Computed values

osbornite (TiN), +0.75% uniaxial strain along [110] | PET-OMAD-S (machine-learned potential) | E_strained − E_unstrained 0.615 meV per atom | applied uniaxial stress (σ > 0 for tension) 2.827 GPa
GaAlAsSb (R3m), -3% biaxial strain in the (0001) plane | DFT (PBE) (remark: doubtful: it includes the strain energy of another functional's geometry) | E_strained − E_unstrained 38.03 meV per atom
Pb2CdSeTe2 (I4mm, tetragonal), +3% biaxial strain in the (001) plane, other dimensions held | r2SCAN meta-GGA | E_strained − E_unstrained 17.11 meV per atom | average in-plane stress (σxx + σyy)/2 (tensile > 0) 2.796 GPa
ordered Bi2S1.5Te1.5, isolated sheet, +1% uniaxial strain in its plane, at right angles to a shortest lattice vector | PET-OMAD-S (machine-learned potential) | E_strained − E_unstrained 0.419 meV per atom | uniaxial stress as force per unit width (positive for tension) 0.447 N/m
CdAs2 (cadmium arsenide) (I4_122, tetragonal), -1% biaxial strain in the (001) plane | DFT (PBEsol) | E_strained − E_unstrained 1.075 meV per atom | average in-plane stress (σxx + σyy)/2 (tensile > 0) -0.596 GPa
ordered Be5Zn0.5Cd0.5O6 (P1, triclinic), +3% biaxial strain in the (010) plane | MACE-MPA-0 (machine-learned potential) | E_strained − E_unstrained 13.85 meV per atom | average in-plane stress (σxx + σyy)/2 (tensile > 0) 8.731 GPa
ilmenite-type ZnGeO3 (R-3, rhombohedral), -1% biaxial strain in the (10-10) plane | PET-OMAD-S (machine-learned potential) | E_strained − E_unstrained 1.824 meV per atom | average in-plane stress (σxx + σyy)/2 (tensile > 0) -2.985 GPa
BaGaGeH (P3m1, trigonal), +3% biaxial strain in the (11-20) plane | r2SCAN meta-GGA | E_strained − E_unstrained 11.61 meV per atom | average in-plane stress (σxx + σyy)/2 (tensile > 0) 2.874 GPa
Ga6PAs2Sb3 (Pm), +1.5% uniaxial strain along [001] | r2SCAN+rVV10 | E_strained − E_unstrained 2.067 meV per atom | applied uniaxial stress (σ > 0 for tension) 1.578 GPa
YInF6 (P4/mmm), +1.5% biaxial strain in the (110) plane | r2SCAN+SOC | E_strained − E_unstrained 3.410 meV per atom | average in-plane stress (σxx + σyy)/2 (tensile > 0) 1.877 GPa
Cd2HgTe3 (cadmium mercury telluride) (C222, orthorhombic), +2% biaxial strain in the (001) plane | PET-OMAD-S (machine-learned potential) | E_strained − E_unstrained 2.815 meV per atom | average in-plane stress (σxx + σyy)/2 (tensile > 0) 0.681 GPa
ordered LuTa0.5Nb0.5O4 (Immm, orthorhombic), +2.4% uniaxial strain along [001], other dimensions held | PET-OMAD-S (machine-learned potential) | E_strained − E_unstrained 3.048 meV per atom | applied uniaxial stress (σ > 0 for tension) 3.232 GPa
Ruddlesden–Popper Sr3Co2O5Cl2, -2% biaxial strain in the (001) plane | MACE-MPA-0 (machine-learned potential) (remark: doubtful: it relaxed to a cell whose proportions differ from the given one's by over 8%) | E_strained − E_unstrained 5.085 meV per atom | average in-plane stress (σxx + σyy)/2 (tensile > 0) -2.596 GPa
HfGeO4 (Pmn2_1, orthorhombic), -1.6% biaxial strain in the (001) plane | DFT (PBEsol) | E_strained − E_unstrained 3.369 meV per atom | average in-plane stress (σxx + σyy)/2 (tensile > 0) -1.832 GPa
Pb3SnS2Se2 (Pmmm, orthorhombic), -3% uniaxial strain along [100] | PET-OMAD-S (machine-learned potential) | E_strained − E_unstrained 3.036 meV per atom | applied uniaxial stress (σ > 0 for tension) -1.226 GPa
Ti-W-Ru compound TiWRu2 (P4/mmm, tetragonal), -4.5% biaxial strain in the (001) plane, other dimensions held | MACE-MPA-0 (machine-learned potential) | E_strained − E_unstrained 129.3 meV per atom | average in-plane stress (σxx + σyy)/2 (tensile > 0) -36.32 GPa
SnSiC2 (P63mc), -1.5% uniaxial strain along [0001], other dimensions held | DFT (PBE) | E_strained − E_unstrained 3.801 meV per atom | applied uniaxial stress (σ > 0 for tension) -6.165 GPa
ZrSi2O6 (C222, orthorhombic), -1% uniaxial strain along [100] | DFT (PBE) | E_strained − E_unstrained 0.575 meV per atom | applied uniaxial stress (σ > 0 for tension) -0.960 GPa
Cs2SnI6 double perovskite, -0.5% biaxial strain in the (110) plane | MACE-MPA-0 (machine-learned potential) | E_strained − E_unstrained 0.111 meV per atom | average in-plane stress (σxx + σyy)/2 (tensile > 0) -0.074 GPa
NbMo3S8 (niobium molybdenum sulfide) (P-6m2, hexagonal), +3% biaxial strain in the (0001) plane, other dimensions held | PBE+D3(BJ) | E_strained − E_unstrained 24.29 meV per atom | average in-plane stress (σxx + σyy)/2 (tensile > 0) 7.301 GPa
NaLiNb2O6 (R3), +2% biaxial strain in the (11-20) plane, other dimensions held | PET-OMat-S (machine-learned potential) | E_strained − E_unstrained 5.672 meV per atom | average in-plane stress (σxx + σyy)/2 (tensile > 0) 3.534 GPa
ordered In0.5Ga0.5S (P-6m2, hexagonal), +2% biaxial strain in the (0001) plane | PET-OMAD-S+D3(BJ) (machine-learned potential) | E_strained − E_unstrained 5.910 meV per atom | average in-plane stress (σxx + σyy)/2 (tensile > 0) 2.083 GPa
CaV2As2 (P-3m1), -0.75% biaxial strain in the (0001) plane | SevenNet-0 (machine-learned potential) | E_strained − E_unstrained 0.780 meV per atom | average in-plane stress (σxx + σyy)/2 (tensile > 0) -0.869 GPa
ordered SnS0.5Se0.5 (Amm2, orthorhombic), -3% biaxial strain in the (001) plane, other dimensions held | rev-vdW-DF2 | E_strained − E_unstrained 20.10 meV per atom | average in-plane stress (σxx + σyy)/2 (tensile > 0) -4.320 GPa